DFT results

- Ag4SiO4 (P42/n), at 300 K: r2SCAN meta-GGA median lifetime of heat-carrying phonons 2.7 ps